Calculated properties

r2SCAN+rVV10 predicts that MoF6 adsorbed on fluorinated bixbyite In2O3(111), with 3.4 bridging F per nm² (coverage 0.56 per nm², intact) (remark: not checked against measurements; at best metastable, as a reacted form is lower in r2SCAN+rVV10; a bond of the surface opens) has an adsorption energy (negative if bound) of -1.77 eV.
optB88-vdW//rev-vdW-DF2 gives atomically adsorbed chlorine on I-covered Mo<sub>3</sub>Si(110) (Si-terminated, initial I coverage 5.9 per nm²) (slab area 1.35 × 10⁻¹⁴ cm² per cell) (remark: the same calculation in rev-vdW-DF2 missed its lab check on clean surfaces) an adsorption energy E<sub>ads</sub> (negative = bound) of -2.44 eV and a coverage-induced change in adsorption energy from the clean surface (positive if weaker) of 0.88 eV.
optB88-vdW//rev-vdW-DF2 predicts that AlH(CH3)2 adsorbed on Al/Ni-terminated NiAl(110) precovered with 2.4 acac per nm² (1.64 nm² cell, acac: acetylacetonate) (remark: the same calculation in rev-vdW-DF2 missed its lab check on clean surfaces; an adsorbed state may be short-lived) has an adsorption energy E<sub>ads</sub> (negative = bound) of -1.64 eV.
rev-vdW-DF2//r2SCAN+rVV10 predicts that CO/TiO<sub>2</sub>-terminated tetragonal SrTiO<sub>3</sub>(001) (clean) (0.83 intact molecules per nm²) (remark: its spin isn't that in which it was relaxed; the gap nearly closes, so it's sensitive to the cell and method; the real surface's reconstruction is left out; a bond of the surface opens) has an adsorption energy (negative if bound) of -1.01 eV.
rev-vdW-DF2//r2SCAN+rVV10 gives C<sub>2</sub>H<sub>4</sub> adsorbed on bare hexagonal La<sub>2</sub>O<sub>3</sub>(0001) (0.83 intact molecules per nm²) an adsorption energy (negative if bound) of -0.31 eV.
rev-vdW-DF2 gives adsorbed H<sub>2</sub> on tetragonal WSi<sub>2</sub>(112) (Si termination, 9.6 Cl/nm² preadsorbed) (slab area 1.24 × 10⁻¹⁴ cm² per cell) (remark: this method missed its lab check on clean surfaces; a stray imaginary mode, so a lower structure may lie near; the surface itself rearranges; the layer rearranges into a lower form than its reference; the search may have missed a lower arrangement of the layer; may include a further rebuilding of the surface) an adsorption energy E<sub>ads</sub> (negative = bound) of -0.04 eV and a coverage-induced change in adsorption energy from the clean surface (positive if weaker) of 0.02 eV.
RPBE//rev-vdW-DF2 gives atomic Cl adsorbed on Si-terminated NbSi2(10-12) precovered with 3.9 N per nm² (1.53 nm² cell) (remark: the same calculation in rev-vdW-DF2 missed its lab check on clean surfaces; the surface itself rearranges; the layer rearranges into a lower form than its reference; the search may have missed a lower arrangement of the layer) an adsorption energy E<sub>ads</sub> (negative = bound) of -3.26 eV and a coverage-induced change in adsorption energy from the clean surface (positive if weaker) of -0.03 eV.
r2SCAN+rVV10 gives CHF<sub>3</sub> adsorbed on the clean p(2×2) Si<sub>0.5</sub>Ge<sub>0.5</sub>(100) surface with buckled dimers (0.82 intact molecules per nm²) (remark: this method missed its lab check; one random arrangement of the alloy) an adsorption energy (negative if bound) of -0.27 eV.
vdW-DF2 predicts that pyridine* on clean Ag(111) (0.87 intact molecules per nm²) (remark: the same calculation in r2SCAN+rVV10 missed its lab check) has an adsorption energy (negative if bound) of -0.51 eV.
rev-vdW-DF2 gives Mo(N(CH3)2)4 adsorbed on Mo(110) precovered with 14.3 Zn per nm² (1.75 nm² cell) (remark: this method missed its lab check on clean surfaces) an adsorption energy E<sub>ads</sub> (negative = bound) of -0.98 eV.
optB88-vdW//rev-vdW-DF2 predicts that SiCl<sub>4</sub>* on Si-terminated C54-TiSi<sub>2</sub>(111) precovered by I* at 5.9 nm⁻² (slab area 1.36 × 10⁻¹⁴ cm² per cell) (remark: the same calculation in rev-vdW-DF2 missed its lab check on clean surfaces; the layer has a lower arrangement that the search missed) has an adsorption energy E<sub>ads</sub> (negative = bound) of -0.55 eV and a coverage-induced change in adsorption energy from the clean surface (positive if weaker) of -0.06 eV.
r2SCAN+rVV10//rev-vdW-DF2 predicts that SiCl4 adsorbed on Si-terminated PtSi(011) (axes b < a < c) precovered with 5.1 Cl per nm² (1.58 nm² cell) (remark: the same calculation in rev-vdW-DF2 missed its lab check on clean surfaces) has an adsorption energy E<sub>ads</sub> (negative = bound) of -0.29 eV and a coverage-induced change in adsorption energy from the clean surface (positive if weaker) of 0.14 eV.
r2SCAN+rVV10 gives TDMAHf on a bare niobium (110) surface (0.81 intact molecules per nm²) (remark: this method missed its lab check) an adsorption energy (negative if bound) of -3.18 eV.
optB88-vdW//rev-vdW-DF2 predicts that Al(CH<sub>3</sub>)<sub>3</sub> on Al/Ir-terminated IrAl(110) with 9.8 preadsorbed F atoms/nm² (slab area 1.02 × 10⁻¹⁴ cm² per cell) (remark: the same calculation in rev-vdW-DF2 missed its lab check on clean surfaces; the surface itself rearranges; the layer rearranges into a higher form than its reference, and a lower one may exist; an adsorbed state may be short-lived; it may split as it lands; the layer has a lower arrangement that the search missed; the search may have missed a lower arrangement of the layer; may include a further rebuilding of the surface) has an adsorption energy E<sub>ads</sub> (negative = bound) of -2.39 eV.
RPBE//rev-vdW-DF2 gives C<sub>2</sub>H<sub>6</sub> adsorbed on θ-CuAl<sub>2</sub>(101) (Al/Cu-terminated) (remark: the same calculation in rev-vdW-DF2 missed its lab check) an adsorption energy E<sub>ads</sub> (negative = bound) of 0.10 eV and a formation energy referenced to gas-phase CH<sub>4</sub> and H<sub>2</sub> of 0.93 eV.
r2SCAN+rVV10//rev-vdW-DF2 gives Rh(CH2CHCH2)(CO)2 adsorbed on Si-terminated MnP-type RhSi(011) (axes b < a < c) precovered with 3.8 CH2CHCH2 per nm² (1.58 nm² cell) (remark: the same calculation in rev-vdW-DF2 missed its lab check on clean surfaces; the layer has a lower arrangement that the search missed) an adsorption energy E<sub>ads</sub> (negative = bound) of -2.13 eV and a coverage-induced change in adsorption energy from the clean surface (positive if weaker) of 1.02 eV.
optB88-vdW//rev-vdW-DF2 gives atomic Cl on Al-precovered (14.3 nm⁻²) Al/Co-terminated CoAl(110) (slab area 0.91 × 10⁻¹⁴ cm² per cell) (remark: the same calculation in rev-vdW-DF2 missed its lab check on clean surfaces) an adsorption energy E<sub>ads</sub> (negative = bound) of -4.24 eV and a coverage-induced change in adsorption energy from the clean surface (positive if weaker) of -0.49 eV.
optB88-vdW//rev-vdW-DF2 gives atomic I on Cp-precovered Rh(111) (1.9 Cp/nm²) (slab area 1.57 × 10⁻¹⁴ cm² per cell) (remark: the same calculation in rev-vdW-DF2 missed its lab check on clean surfaces) an adsorption energy E<sub>ads</sub> (negative = bound) of -3.28 eV.
optB88-vdW//rev-vdW-DF2 gives CH<sub>3</sub>Cl on the Hf/N-terminated (100) surface of HfN (remark: the same calculation in rev-vdW-DF2 missed its lab check) an adsorption energy E<sub>ads</sub> (negative = bound) of -0.65 eV and a formation energy w.r.t. CH<sub>4</sub>(g) + HCl(g) + H<sub>2</sub>(g) of 0.18 eV.
RPBE//rev-vdW-DF2 gives SiH<sub>3</sub>N(CH<sub>3</sub>)<sub>2</sub> adsorbed on the Ni/Si-terminated (111) surface of NiSi at an acetylacetonate precoverage of 1.9 nm⁻² (1.54 nm² cell, acac: acetylacetonate) (remark: the same calculation in rev-vdW-DF2 missed its lab check on clean surfaces; an adsorbed state may be short-lived) an adsorption energy E<sub>ads</sub> (negative = bound) of 0.45 eV.
RPBE//rev-vdW-DF2 predicts that HI adsorbed on the (0001) face of ruthenium with an existing adlayer of 2.5 acac/nm² (1.59 nm² cell, acac: acetylacetonate) (remark: the same calculation in rev-vdW-DF2 missed its lab check on clean surfaces; an adsorbed state may be short-lived; only a state on top of the layer, and a chemisorbed one may have been missed) has an adsorption energy E<sub>ads</sub> (negative = bound) of -0.10 eV.
r2SCAN+rVV10 predicts that adsorbed HCOOH on clean In<sub>0.5</sub>Ga<sub>0.5</sub>As(110) (0.69 intact molecules per nm²) (remark: this method missed its lab check; the alloy is an ordered stand-in) has an adsorption energy (negative if bound) of -0.91 eV.
RPBE-D3//r2SCAN+rVV10 gives octafluorocyclobutane adsorbed on fluorinated anatase TiO2(101), with 5.2 terminal F and 5.2 bridging F per nm² (0.86 intact molecules per nm²) (remark: not checked against measurements) an adsorption energy (negative if bound) of -0.17 eV.
rev-vdW-DF2 predicts that Si<sub>2</sub>Cl<sub>6</sub> adsorbate on delta-Ni<sub>2</sub>Si(100) indexed with b < a < c, Ni termination, precovered with Cl at 3.8 nm⁻² (slab area 1.05 × 10⁻¹⁴ cm² per cell) (remark: this method missed its lab check on clean surfaces; the layer rearranges into a higher form than its reference, and a lower one may exist) has an adsorption energy E<sub>ads</sub> (negative = bound) of -1.23 eV and a coverage-induced change in adsorption energy from the clean surface (positive if weaker) of -0.13 eV.
rev-vdW-DF2 gives HNMe2 on bare RuO<sub>2</sub>(110) (0.85 intact molecules per nm²) (remark: the same calculation in r2SCAN+rVV10 missed its lab check) an adsorption energy (negative if bound) of -2.19 eV.
r2SCAN+rVV10//rev-vdW-DF2 gives CH<sub>3</sub>NCH<sub>2</sub>* on Al-terminated D0₂₃ (tI16) ZrAl<sub>3</sub>(110) (remark: the same calculation in rev-vdW-DF2 missed its lab check) an adsorption energy E<sub>ads</sub> (negative = bound) of -1.68 eV and a formation energy w.r.t. CH<sub>4</sub>(g) + NH<sub>3</sub>(g) + H<sub>2</sub>(g) of 1.81 eV.
r2SCAN+rVV10//rev-vdW-DF2 predicts that HCl on RuAl(100) with Al termination and an Cl precoverage of 5.6 per nm² (slab area 1.07 × 10⁻¹⁴ cm² per cell) (remark: the same calculation in rev-vdW-DF2 missed its lab check on clean surfaces; an adsorbed state may be short-lived; the search may have missed a lower arrangement of the layer) has an adsorption energy E<sub>ads</sub> (negative = bound) of -0.84 eV.
rev-vdW-DF2 gives Ta(CH3O)5 adsorbed on N-terminated ε-TaN(10-11) (remark: this method missed its lab check; some starts fell apart, so it may be short-lived) an adsorption energy E<sub>ads</sub> (negative = bound) of -4.59 eV and an energy of formation from Ta(s), CH<sub>4</sub>(g), H<sub>2</sub>O(g) and H<sub>2</sub>(g) of -2.58 eV.
r2SCAN+rVV10 predicts that HfCp(NMe2)3 adsorbed on α-cristobalite SiO2(101) with 4.9 F per nm² (0.61 intact molecules per nm²) (remark: not checked against measurements) has an adsorption energy (negative if bound) of -0.65 eV.
r2SCAN+rVV10//rev-vdW-DF2 predicts that HI on Al/Sc-terminated Al<sub>3</sub>Sc(111) with 6.0 preadsorbed I atoms/nm² (slab area 1.16 × 10⁻¹⁴ cm² per cell) (remark: the same calculation in rev-vdW-DF2 missed its lab check on clean surfaces) has an adsorption energy E<sub>ads</sub> (negative = bound) of -0.26 eV.
HSE06-D3//r2SCAN+rVV10 predicts that Cl<sub>2</sub> adsorbed on the clean β-Si<sub>3</sub>N<sub>4</sub>(0001) surface (0.67 intact molecules per nm²) (remark: not checked against measurements; the surface is metastable, as it has a lower form; at best metastable, as a reacted form is lower in r2SCAN+rVV10) has an adsorption energy (negative if bound) of -1.11 eV.
HSE06-D3//r2SCAN+rVV10 gives CO<sub>2</sub> on fluorinated bixbyite Y<sub>2</sub>O<sub>3</sub>(111) (3.1 bridging F/nm²) (0.52 intact molecules per nm²) (remark: not checked against measurements) an adsorption energy (negative if bound) of -1.37 eV.